Crystal  Space group  Method  Result
In2HfTeO8  Cmmm  DFT (r2SCAN)  V_zz(In) 7.87 ×10²¹ V/m²; asymmetry parameter of the electric field gradient at In 0.56; magnitude of e²qQ/h at the In site 147 MHz; highest ν_NQR(In) 23.8 MHz; V_zz(Hf) 50.6 ×10²¹ V/m²; asymmetry parameter of the electric field gradient at Hf 0.78
tetragonal LaMgMnGe2  I-4m2  DFT (r2SCAN)  V_zz(La) 1.58 ×10²¹ V/m²; asymmetry parameter of the electric field gradient at La 0.00; magnitude of e²qQ/h at the La site 7.88 MHz; highest ν_NQR(La) 1.69 MHz; V_zz(Mg) -0.12 ×10²¹ V/m²; asymmetry parameter of the electric field gradient at Mg 0.00
triclinic C22H16N2O  P1  r2SCAN+rVV10  V_zz(O) -15.3 ×10²¹ V/m²; asymmetry parameter of the electric field gradient at O 0.12; magnitude of e²qQ/h at the O site 9.48 MHz; highest ν_NQR(O) 2.84 MHz
orthorhombic SnTe  Pnma  r2SCAN+rVV10  V_zz(Sn) -8.86 ×10²¹ V/m²; asymmetry parameter of the electric field gradient at Sn 0.25; V_zz(Te) -9.43 ×10²¹ V/m²; asymmetry parameter of the electric field gradient at Te 0.03
triclinic C24H12Br2O6  P-1  r2SCAN+rVV10  V_zz(Br) 78.2 ×10²¹ V/m²; asymmetry parameter of the electric field gradient at Br 0.02; magnitude of e²qQ/h at the Br site 583 MHz; highest ν_NQR(Br) 292 MHz
tetragonal Mn2NiPd5  I4/mmm  DFT (r2SCAN)  V_zz(Mn) 0.51 ×10²¹ V/m²; asymmetry parameter of the electric field gradient at Mn 0.79; magnitude of e²qQ/h at the Mn site 4.05 MHz; highest ν_NQR(Mn) 1.11 MHz; V_zz(Ni) 4.03 ×10²¹ V/m²; asymmetry parameter of the electric field gradient at Ni 0.00
orthorhombic RbCuUSe3  Cmcm  r2SCAN+rVV10  V_zz(Rb) -1.62 ×10²¹ V/m²; asymmetry parameter of the electric field gradient at Rb 0.95; magnitude of e²qQ/h at the Rb site 5.24 MHz; highest ν_NQR(Rb) 2.99 MHz; V_zz(Cu) -0.48 ×10²¹ V/m²; asymmetry parameter of the electric field gradient at Cu 0.76
L10 PdZn  -  DFT (r2SCAN)  V_zz(Pd) -1.40 ×10²¹ V/m²; asymmetry parameter of the electric field gradient at Pd 0.00; magnitude of e²qQ/h at the Pd site 22.4 MHz; highest ν_NQR(Pd) 6.71 MHz; V_zz(Zn) 0.85 ×10²¹ V/m²; asymmetry parameter of the electric field gradient at Zn 0.00
rhombohedral BaSrCuZn  R3m  r2SCAN+rVV10  V_zz(Ba) -5.09 ×10²¹ V/m²; asymmetry parameter of the electric field gradient at Ba 0.00; magnitude of e²qQ/h at the Ba site 29.1 MHz; highest ν_NQR(Ba) 14.5 MHz; V_zz(Sr) -0.12 ×10²¹ V/m²; asymmetry parameter of the electric field gradient at Sr 0.00
hexagonal LaSiO3F  P-62c  DFT (r2SCAN)  V_zz(La) 18.8 ×10²¹ V/m²; asymmetry parameter of the electric field gradient at La 0.26; magnitude of e²qQ/h at the La site 93.8 MHz; highest ν_NQR(La) 20.0 MHz; V_zz(Si) -4.80 ×10²¹ V/m²; asymmetry parameter of the electric field gradient at Si 0.77
tetragonal LaZnBiO  P4/nmm  DFT (r2SCAN)  V_zz(O) -0.082 ×10²¹ V/m²; asymmetry parameter of the electric field gradient at O 0.00; magnitude of e²qQ/h at the O site 0.051 MHz; highest ν_NQR(O) 0.015 MHz
Tl3HSe2O8  C2/m  DFT (r2SCAN)  V_zz(H) -0.36 ×10²¹ V/m²; asymmetry parameter of the electric field gradient at H 0.51; magnitude of e²qQ/h at the H site 0.025 MHz; highest ν_NQR(H) 0.022 MHz; V_zz(Se) 6.02 ×10²¹ V/m²; asymmetry parameter of the electric field gradient at Se 0.17
tetragonal Mg4FeRh5  P4/mmm  DFT (r2SCAN)  V_zz(Fe) -0.41 ×10²¹ V/m²; asymmetry parameter of the electric field gradient at Fe 0.00
hexagonal Y6AlBi2  P-62m  r2SCAN+rVV10  V_zz(Al) -2.69 ×10²¹ V/m²; asymmetry parameter of the electric field gradient at Al 0.00; magnitude of e²qQ/h at the Al site 9.54 MHz; highest ν_NQR(Al) 2.86 MHz; V_zz(Bi) 4.03 ×10²¹ V/m²; asymmetry parameter of the electric field gradient at Bi 0.00
rhombohedral SrCaPdAl  R3m  r2SCAN+rVV10  V_zz(Sr) -1.68 ×10²¹ V/m²; asymmetry parameter of the electric field gradient at Sr 0.00; magnitude of e²qQ/h at the Sr site 12.4 MHz; highest ν_NQR(Sr) 2.07 MHz; V_zz(Ca) 0.43 ×10²¹ V/m²; asymmetry parameter of the electric field gradient at Ca 0.00
trigonal TlMgAsI6  P312  r2SCAN+rVV10  V_zz(Tl) -3.02 ×10²¹ V/m²; asymmetry parameter of the electric field gradient at Tl 0.00; V_zz(Mg) 0.016 ×10²¹ V/m²; asymmetry parameter of the electric field gradient at Mg 0.00; magnitude of e²qQ/h at the Mg site 0.079 MHz; highest ν_NQR(Mg) 0.024 MHz